{"formula": "α-cristobalite SiO2(101) with 4.9 single silanols per nm²", "case": "surface O atom (bonded to Si, and to Ge of the adsorbate; 0.3 Å below the adsorbate-free surface's top heavy atom) beside the adsorbed product of the step O-GeCl3* + Sb(SiMe3)3 → O-GeCl2(Sb(SiMe3)2)* + SiMe3Cl (earlier: GeCl4 binds at O-H and loses Cl as HCl), coverage 0.61 per nm²", "xc": "r²SCAN+rVV10", "remark": "the product may have lower forms", "bond length O-Si [Å]": 1.62, "bond length O-Ge (to the adsorbate) [Å]": 1.78}
{"formula": "lone Pt atom adsorbed on Cu(111) with both in-plane lattice constants expanded by 1.5%", "xc": "r²SCAN+rVV10", "distance to the nearest Cu atom (at the easiest hop's saddle) [Å]": 2.38, "height above the clean surface's outermost atom (at the easiest hop's saddle) [Å]": 1.82, "Bader charge (at the easiest hop's saddle) [e]": -0.50, "magnitude of its Hirshfeld spin moment (at the easiest hop's saddle) [μB]": 0.00}
{"formula": "Ru(0001)/a-SiO2/Ru(0001) MIM structure with 1.1 added oxygen atoms per nm²", "case": "Si atom (bonded to 3 O at 1.61 to 1.67 Å and 1 Si at 2.51 Å; 1.2 Å from the defect's centre; 3.5 Å into the amorphous SiO2 from the electrode's outer plane) at an O vacancy (3.8 Å into the amorphous SiO2 from the electrode's outer plane) in a stack", "xc": "r²SCAN ΔSCF", "remark": "atoms' shifts narrowly missed their lab check; one small model of the interface; the shift's zero is unsure by a few tenths of an eV; the frozen core made Si's shifts 12% too large in test molecules", "core-level Si 2p binding-energy shift (relative to the mean line 3 to 5.5 Å from the metal in the amorphous SiO2 without the defect) [eV]": -1.65}
{"formula": "amorphous In-Ga-Zn oxide (In:Ga:Zn = 3:1:1)", "case": "O atom (bonded to 3 In and 1 Ga; 3.00 Å from the defect) at an O vacancy holding one H (charge +1; as H on metal; the missing O was bonded to 3 In; nearest metals In at 2.0 Å, In at 2.1 Å, In at 2.3 Å, Zn at 2.8 Å and Ga at 3.3 Å)", "xc": "HSE06 on r²SCAN geometries", "remark": "such values missed their lab check; a learned potential made the glass; includes a lasting rearrangement of the glass", "quadrupole coupling C_Q of ¹⁷O [MHz]": -3.92}
{"formula": "a-InGaZnO (In:Ga:Zn = 4:1:1)", "case": "O atom (bonded to 2 In and 1 Ga; 3.76 Å from the defect) at interstitial H (charge +1; as a hydroxyl; nearest metals Ga at 2.7 Å, In at 2.7 Å, In at 2.8 Å, In at 2.9 Å and In at 3.0 Å)", "xc": "LAK on r²SCAN geometries", "remark": "such values missed their lab check; a learned potential made the glass; includes a lasting rearrangement of the glass", "quadrupole coupling C_Q of ¹⁷O [MHz]": 3.42}
{"formula": "reaction HF* + O* → OH* + F* on Pt(111)", "xc": "rev-vdW-DF2", "remark": "not checked against measurements", "reaction energy (each species adsorbed separately) [eV]": 0.52}
{"formula": "baddeleyite (ZrO2)", "case": "platinum-on-zirconium substitution, μ_tot(q = -1) = 1 μB, μ_tot(q = -2) = 0 μB, q = -2 in a metastable atomic configuration", "xc": "r²SCAN + one-dimensional multiphonon theory with HSE06 coupling", "remark": "one charge is never the lowest (negative U); the host also self-traps holes; from an extrapolated curve; other routes probably dominate; such values missed their lab check badly, and real capture can be far faster", "direct multiphonon capture cross-section at 300 K (hole capture at charge -2) [cm²]": 1.8e-22}
{"formula": "scission of surface-bound Al(CH3)3Cl into surface-bound Al(CH3)2Cl and CH3 on Ru(0001)", "xc": "harmonic transition-state theory on rev-vdW-DF2", "remark": "this method missed its lab check on barriers; a bond is so stretched that an adsorbate may be little more than its pieces", "log10 of the forward rate constant in s⁻¹ (200 °C)": 11.5, "log10 of the forward rate constant in s⁻¹ (300 °C)": 11.7, "log10 of the forward rate constant in s⁻¹ (400 °C)": 11.9}
{"formula": "reaction Ir(cod)(Cp)* → Ir(Cp)* + cod* on Ir(111) precovered with 5.6 NH per nm²", "case": "1.61 nm² cell, cod: 1,5-cyclooctadiene", "xc": "RPBE//rev-vdW-DF2", "remark": "the layer has a lower arrangement that the search missed; the search may have missed a lower arrangement of the layer; DFT didn't follow the whole path; it binds differently on the clean surface; the clean surface's value is doubtful", "energy of the transition state less that on the clean surface, both relative to the gas [eV]": -0.32}
{"formula": "Si2H6* dissociation into SiH3SiH2* and H* on Si-terminated NiSi2(111) with 9.5 preadsorbed Cl atoms per nm²", "case": "cell cross-section 1.15 nm^2", "xc": "r²SCAN+rVV10//rev-vdW-DF2", "remark": "the same calculation in rev-vdW-DF2 missed its lab check on clean surfaces' barriers; the surface itself rearranges; the layer rearranges into a higher form than its reference, and a lower one may exist", "activation barrier from the adsorbed reactant [eV]": 1.63, "reverse activation barrier from the separately adsorbed products [eV]": 1.09, "energy of the transition state relative to the gas-phase reactant [eV]": 1.38}
{"formula": "the reaction Mo(CH2CHCH2)Cp(CO)2* + O* → MoCp(CO)2* + CH2CH(CH2)O* on Mo(111)", "xc": "r²SCAN+rVV10//rev-vdW-DF2", "remark": "this method puts whole depositions too far uphill", "reaction energy (each species adsorbed separately) [eV]": 0.62}
{"formula": "bare β-Ga2O3(010)", "case": "surface Ga atom (bonded to 5 O; 1.7 Å below the adsorbate-free surface's top heavy atom) beside reacted SiHMe3 (split into C3H9Si (on O) and H (on Ga)), coverage 0.73 per nm²", "xc": "r²SCAN on r²SCAN+rVV10 geometries", "remark": "the surface is metastable, as it has a lower form; other products may be lower", "Bader charge of Ga (ground state) [e]": 1.93, "Bader charge of Ga (with the core hole, counting its charge) [e]": 2.32}